Simulation summary

Within HSE, Ba3In3Ge2TaO14 (space group P3) is found to have a calculated min. direct gap of 4.44 eV, a calculated electronic band gap Eg with SOC included of 4.41 eV, a volumetric mass density of 5.97 g/cm3 and an E_hull (compound itself excluded from the hull) of 16 meV/atom. Within r2SCAN+rVV10, Bi2GeS4 (space group R-3m, No. 166) is found to have a formation energy of -0.34 eV/atom. Li4Cu2AlSn2BS10 (space group P2221, No. 17) was studied in HSE, where its calculated band-gap energy equals 2.46 eV. Ni6Ag3Zn2In13 (space group P3m1, No. 156) was studied in r²SCAN, where its average volume per atom equals 19.1 Å³ per atom. Within r²SCAN, a (11-20)-oriented ThTaN3 surface (space group R3c, No. 161) is found to have a surface energy σ of 1.60 J/m². Hf2ZrN4 (space group Cmcm, No. 63) was studied in r²SCAN, where its shear modulus G equals 139 GPa and its Young's modulus (Y) equals 351 GPa. Within HSE, Cs2Zn2O3 (space group C2/m) is found to have an average volume per atom of 26.8 Å³ per atom. Hf4In2C3 (space group C2/m) (no spin) was studied in r²SCAN, where its formation energy equals -0.83 eV/atom. InZr3S6 (space group R-3, No. 148) was studied in r2SCAN+rVV10, where its calculated band-gap energy equals 0.00 eV. YFe15InSi15O48 (space group P1, No. 1) was studied in r2SCAN+U (remark: the magnetic order is undecided), where its magnetization M equals 0.05 μB per atom. Within r2SCAN+rVV10, a (0001)-oriented Ta2Ga2C surface (space group P63/mmc, No. 194) is found to have a surface energy σ of 1.95 J/m². Y2Se3 (space group Fddd, No. 70) was studied in r2SCAN+rVV10, where its magnetization M equals 0.00 μB per atom.